Task: estimate the HSE06 result for a •N≡Ga3 dangling bond with an added F, near the interface of Si3N4 on polar-face GaN (d = 1.0 Å into GaN, interface 2: N-polar GaN(000-1)/Si3N4) (remark: one site in one model; a lower structure may be missing; the passivant doesn't stay bonded at the defect; the defect moves or rebonds away from this site; its depth differs with its charge; this method missed its lab check).
Answer: energy of the -1/-2 transition level relative to the valence-band edge of GaN 1.87 eV

Task: estimate the r²SCAN+rVV10 result for the band of the torsion of OH bonded to Si (mixed with the motion of the slab's own bonds; skeletal bend at Si bonded to four O; one mode per cell) at the reacting site before the step O-H* + (O)2Hf(NEtMe)2* → (O)3Hf(NEtMe)* + HNEtMe (earlier: Hf(NEtMe)4 binds at O-H and loses NEtMe as HNEtMe, then the grafted group loses NEtMe as HNEtMe to another O-H) on a-SiO2 with 4.1 surface OH sites per nm² (1.5 nm² surface cell) (remark: such values missed their lab check in r2SCAN+rVV10; one small patch, and a learned potential made the glass; less sure, as it couples to atoms that were held).
Answer: harmonic vibrational wavenumber ν̃ 764 cm-1